First-principles data

According to r2SCAN+D3(BJ), the (11-20) surface of Mg2Pd3Sb in P-3m1 (6.8 Å film) has a DOS near E_F (about ±0.2 eV) of 0.492 states/eV per atom.
At the DFT-HSE06 level, a (110) film of LaScAgGa (about 13 Å thick) shows a DOS near E_F (about ±0.2 eV) of 0.564 states/eV per atom.
At the HISS level, the (110) surface of tetragonal Hf1 P2 Sc1 in I4₁/amd (3.7 Å film) (remark: doubtful) shows a DOS near E_F (about ±0.2 eV) of 0.362 states/eV per atom.
At the DFT-r2SCAN level, the (100) surface of orthorhombic Au4 Pd3 Y1 in Immm (5.9 Å film) shows a DOS near E_F (about ±0.2 eV) of 0.427 states/eV per atom.
At the DFT-PBEsol level, the (100) surface of Ni4ZnO5 in C2/m (4.3 Å film) (remark: not the ground state; doubtful: the cells may be in different spin or electronic states, so their differences needn't come from the stated change) shows a DOS near E_F (about ±0.2 eV) of 0.748 states/eV per atom.
At the GAM level, the (100) surface of LaInO in P4/nmm (10.1 Å film) shows a DOS near E_F (about ±0.2 eV) of 0.292 states/eV per atom.
At the r2SCAN+SOC level, the (10-11) surface of PtAg2 in P-3m1 (6.9 Å film) shows a DOS near E_F (about ±0.2 eV) of 0.454 states/eV per atom.
According to DFT-r2SCAN, trigonal Ge1 Si1 Sn2 in P3̄m1 has a DOS near E_F (about ±0.2 eV) of 0.203 states/eV per atom.